DFT results

* monoclinic ordered GaSbSe0.5S0.5Te2 [P2/m, no. 10]: r2SCAN+D3(BJ) mean Ga-site bond distance (CN = 6) 2.833 Å
* rhombohedral rubidium silver fluoride RbAgF6 [R-3m, no. 166], external pressure of 1.5 GPa: DFT-r2SCAN volume 15.2 Å3/atom
* monoclinic scandium titanium carbide Sc2TiC2 [C2/c, no. 15]: DFT-r2SCAN volume 14.4 Å3/atom
* Heusler Co2MnSb [Fm-3m], at 6 GPa: DFT (LDA) net magnetization 1.33 μB per atom